First-principles data

Compound & Symmetry & System & Functional & Remark & Result \\
\hline
CoNi$_{3}$Pt$_{4}$Si$_{4}$ & No. 6 & neutral H$_{\mathrm{i}}$, 24-site supercell & HISS & - & mean density of states in a window of roughly ±0.4 eV centred on E$_{F}$ 0.138 states/eV per atom \\
TbNi2Si2 & I4/mmm & - & HISS & doubtful: the run may have ended in a false, metastable or unconverged electronic or spin state & mean density of states in a window of roughly ±0.4 eV centred on E$_{F}$ 0.825 states/eV per atom; DOS spin polarization near E$_{F}$ -55.41 %; highest spin magnetic moment among all atomic sites 6.155 Bohr magnetons \\
Ag$_{2}$Al$_{2}$Zn$_{3}$ & No. 12 & Ga$_{\mathrm{Al}}$, 1 in every 8 substituted & r2SCAN+D4 & - & mean density of states in a window of roughly ±0.4 eV centred on E$_{F}$ 0.295 states/eV per atom \\
A15 V3Au & Pm-3n & Sb substituting for Au, 25% Sb & HSE06 & - & mean density of states in a window of roughly ±0.4 eV centred on E$_{F}$ 0.656 states/eV per atom \\
B$_{3}$V & No. 166 & neutral v$_{\mathrm{B}}$ (4-fold site), 32-site supercell & mBEEF & - & mean density of states in a window of roughly ±0.4 eV centred on E$_{F}$ 0.299 states/eV per atom \\
Ba$_{8}$Bi$_{5}$Se & No. 82 & neutral Ba$_{\mathrm{i}}$, 28-site supercell & LDA & - & mean density of states in a window of roughly ±0.4 eV centred on E$_{F}$ 0.077 states/eV per atom \\
AuC$_{2}$Hf$_{4}$Zn & No. 187 & B$_{\mathrm{C}}$, 1 in every 8 substituted & HSE06 & - & mean density of states in a window of roughly ±0.4 eV centred on E$_{F}$ 0.455 states/eV per atom \\
Ni$_{7}$Pd & No. 123 & - & PBEsol & - & mean density of states in a window of roughly ±0.4 eV centred on E$_{F}$ 1.507 states/eV per atom; DOS spin polarization near E$_{F}$ -63.73 %; highest spin magnetic moment among all atomic sites 0.692 Bohr magnetons \\
CNSiTi$_{3}$ & No. 164 & Ge$_{\mathrm{C}}$, 1 in every 8 substituted & PBEsol & - & mean density of states in a window of roughly ±0.4 eV centred on E$_{F}$ 0.378 states/eV per atom \\
NbSnTi$_{2}$ & No. 225 & neutral Ti$_{\mathrm{Sn}}$, 32-site supercell & r2SCAN-L & - & mean density of states in a window of roughly ±0.4 eV centred on E$_{F}$ 0.968 states/eV per atom \\
Sc4Ga3Ge & Pmm2 & Li substituting for Ga (site 1 of 3), 1 in 12 & HSEsol & - & mean density of states in a window of roughly ±0.4 eV centred on E$_{F}$ 0.589 states/eV per atom \\
Ti2Ge & P4/nmm & neutral H interstitial, 24-atom cell & LDA & - & mean density of states in a window of roughly ±0.4 eV centred on E$_{F}$ 0.858 states/eV per atom \\